First-principles data

When AlIn2Mn3 (#10) is calculated with DFT-PBEsol, the density of electronic states g(E) within roughly 0.4 eV on either side of the Fermi level is 0.635 states/eV per atom, the spin polarisation of the electronic states near the Fermi level is -34.94 % and the largest atomic spin magnetic moment is 2.657 μB.
We ran DFT (r2SCAN) on Te substituting for Se (8-fold site) in CmSe2 (P4/nmm) (1 in 16) and found that its density of electronic states g(E) within roughly 0.4 eV on either side of the Fermi level is 0.158 states/eV per atom, its spin polarisation of the electronic states near the Fermi level is 0.52 %, its M_tot per cell is 55.26 μB and its largest atomic spin magnetic moment is 6.816 μB.
When neutral antisite Ag on the Te sublattice (AgTe) in Ag3Pd4Te (#139) (32-atom simulation cell) is calculated with DFT-PBEsol, the density of electronic states g(E) within roughly 0.4 eV on either side of the Fermi level is 0.382 states/eV per atom.
We ran r2SCAN+SOC on substitutional Ge on the Si site (GeSi) (site 2 of 3) in Ir3RuY2Si4 (#115) (sublattice concentration 1/16) and found that its density of electronic states g(E) within roughly 0.4 eV on either side of the Fermi level is 0.449 states/eV per atom.
When NbZrTe4 (#12) is calculated with DFT (r2SCAN), the density of electronic states g(E) within roughly 0.4 eV on either side of the Fermi level is 0.531 states/eV per atom.
We ran DFT (LDA) on Fe3CoN4 (P-43m) and found that its density of electronic states g(E) within roughly 0.4 eV on either side of the Fermi level is 0.608 states/eV per atom and its excess enthalpy over a mechanical mixture of F-43m CoN and F-43m FeN is -18.32 meV/atom.
We ran hybrid DFT (HSE06) on substitutional In on the Si site (InSi) (next to 1 Si, 5 Ti and 3 Zr) in Ti3Zr2Si4 (#14) (sublattice concentration 1/16) and found that its density of electronic states g(E) within roughly 0.4 eV on either side of the Fermi level is 0.474 states/eV per atom.
When Mn substituting for Ir in La2IrGe3 (Fmmm) (1 in 4) is calculated with hybrid DFT (HSE06), the density of electronic states g(E) within roughly 0.4 eV on either side of the Fermi level is 0.374 states/eV per atom, the spin polarisation of the electronic states near the Fermi level is -10.75 %, the M_tot per cell is 3.905 μB and the largest atomic spin magnetic moment is 4.152 μB.
When substitutional Ge on the Ga site (GeGa) (site 1 of 3) in AlGa3P2Sb2 (#160) (sublattice concentration 1/12) is calculated with SOGGA, the density of electronic states g(E) within roughly 0.4 eV on either side of the Fermi level is 0.115 states/eV per atom.
When substitutional Mn on the Cu site (MnCu) (site 2 of 2) in Cu2Y2Te (#187) (with 12.5% manganese) is calculated with TASK, the density of electronic states g(E) within roughly 0.4 eV on either side of the Fermi level is 0.487 states/eV per atom, the spin polarisation of the electronic states near the Fermi level is -13.00 % and the largest atomic spin magnetic moment is 4.005 μB.
We ran r2SCAN+rVV10 on WVGeSi3 (#99) and found that its density of electronic states g(E) within roughly 0.4 eV on either side of the Fermi level is 0.299 states/eV per atom.
When Zr3Hf5S4 (#8) is calculated with DFT-PBEsol (remark: doubtful: the average over energy may be far from the value at the Fermi level itself, and can even change the other way), the density of electronic states g(E) within roughly 0.4 eV on either side of the Fermi level is 0.504 states/eV per atom.
We ran hybrid DFT (HSE06) on substitutional As on the P site (AsP) (next to 4 Nb, 4 P and 1 Ta) in NbTaSi2P2 (#99) (sublattice concentration 1/16) and found that its density of electronic states g(E) within roughly 0.4 eV on either side of the Fermi level is 0.187 states/eV per atom.
We ran DFT-PBEsol on neutral interstitial Pd (Pd_i) in Al2Ni3PdHf2 (#156) (32-atom simulation cell) and found that its density of electronic states g(E) within roughly 0.4 eV on either side of the Fermi level is 0.559 states/eV per atom.
We ran DFT-PBEsol on substitutional Zr on the Ti site (ZrTi) in GaTi2N (#194) (sublattice concentration 1/16) and found that its density of electronic states g(E) within roughly 0.4 eV on either side of the Fermi level is 0.430 states/eV per atom.
When MgLaAgSi2 (I-4m2) is calculated with optB88-vdW, the density of electronic states g(E) within roughly 0.4 eV on either side of the Fermi level is 0.407 states/eV per atom.